First-principles data

monoclinic CuNi3Rh3 (Cm, monoclinic); r2SCAN; density of electronic states g(E) within roughly 0.2 eV on either side of the Fermi level 0.983 states/eV per atom; spin polarization near EF -47.27 %; maximum site-projected spin moment 0.956 μB
cubic CoSiW (F-43m, cubic); WC; density of electronic states g(E) within roughly 0.2 eV on either side of the Fermi level 1.411 states/eV per atom; Fermi velocity averaged over the Fermi surface 2.225 10⁵ m/s
hexagonal tungsten monocarbide (P-6m2, hexagonal); TASK; density of electronic states g(E) within roughly 0.2 eV on either side of the Fermi level 0.120 states/eV per atom
hexagonal Pt2SnY (P63/mmc, hexagonal); optB88-vdW; density of electronic states g(E) within roughly 0.2 eV on either side of the Fermi level 0.444 states/eV per atom
orthorhombic Ba3I2Si (Immm, orthorhombic); WC; density of electronic states g(E) within roughly 0.2 eV on either side of the Fermi level 0.252 states/eV per atom
A15 Cr3Ir; LDA (remark: doubtful: the average over energy may be far from the value at the Fermi level itself, and can even change the other way); density of electronic states g(E) within roughly 0.2 eV on either side of the Fermi level 1.483 states/eV per atom
orthorhombic As4Bi5Se (Immm, orthorhombic); r2SCAN; density of electronic states g(E) within roughly 0.2 eV on either side of the Fermi level 0.390 states/eV per atom
La5CoSn (P4/mmm), -3.6% biaxial strain in the (001) plane; r²SCAN-L (remark: doubtful); density of electronic states g(E) within roughly 0.2 eV on either side of the Fermi level 1.174 states/eV per atom
tetragonal AgHf4In3 (I4/mmm, tetragonal); mBEEF; density of electronic states g(E) within roughly 0.2 eV on either side of the Fermi level 0.717 states/eV per atom
rhombohedral titanium(IV) selenide (TiSe2) (R-3m, rhombohedral), +1.6% isotropic strain within the (0001) plane; rev-vdW-DF2 (remark: doubtful: the average over energy may be far from the value at the Fermi level itself, and can even change the other way); density of electronic states g(E) within roughly 0.2 eV on either side of the Fermi level 0.297 states/eV per atom
Li2RhO3 (Immm); PBEsol; density of electronic states g(E) within roughly 0.2 eV on either side of the Fermi level 0.481 states/eV per atom
Fe2P-type dipalladium silicide, -2% isotropic strain within the (10-10) plane; HSE06; density of electronic states g(E) within roughly 0.2 eV on either side of the Fermi level 0.161 states/eV per atom; strain energy 7.022 meV per atom; direction-averaged in-plane stress σip (positive for tension) -4.288 GPa